Calculated properties

Sc₂Ru₃Sn in P-3m1 by DFT-HSE06 => ΔH_f -0.71 eV per atom
CaCu₂SiS₄ in I-42m, -0.8% [100] uniaxial strain by GW (G0W0@r2SCAN) => theoretical min. direct gap 2.815 eV
LuInB₂O₆ in R-3 by DFT-r2SCAN => atomic volume 10.9 A^3/atom
AgCuAl₆ in P4/mmm by MACE-MPA-0 (machine-learned potential) => lowest optical-branch frequency at the BZ center (negative for an imaginary mode) 77.56 cm-1
MoVC in Cmmm by DFT-PBEsol => theoretical band-gap energy 0.00 eV; vs experimental value: MoVC (hexagonal): band gap = 0 eV (a metal, no gap)
SrCaAuP in F-43m by DFT-PBEsol => atomic volume 23.6 A^3/atom
Ta₄AsP₇ in P1 by DFT-r2SCAN => ΔH_f -0.72 eV per atom
GeSi₂ in I-4m2, under uniaxial strain of +2.4% in the [001] direction, other dimensions fixed by PBE0 => theoretical band-gap energy 1.69 eV
La₃AuAl₃Si₂ in P-62m by MS1 => atomic volume 22.3 A^3/atom
MoGe in Pm-3m, same cell size and shape as MoSi by HSEsol => theoretical band-gap energy 0.00 eV
Pb₄C₃Ge in I-42m by PET-MAD-S 1.6 (machine-learned potential) => lowest optical-branch frequency at the BZ center (negative for an imaginary mode) 54.63 cm-1
Ga₄C₃ in R-3m, (0001) plane strained biaxially by +1.6% by DFT-PBEsol => theoretical min. direct gap 1.049 eV
Cd3Sn2Se2Te3 in R3m, on the lattice of Pb3Sn2Se2Te3 by MACE-MPA-0 (machine-learned potential) (remark: without LO-TO splitting) => ω_max(Γ) 139 cm-1
beta-gallium mononitride by DFT-r2SCAN => bulk modulus 197 GPa; vs experimental value: GaN (wurtzite, P63mc): bulk modulus = 195 GPa
WCuAl2 in P4/mmm by PET-OMAD-S (machine-learned potential) => atomic volume 13.8 A^3/atom
FrRbNa₂OBr₂ in I4mm by PET-MAD-S 1.6+D3(BJ) (machine-learned potential) => atomic volume 29.7 A^3/atom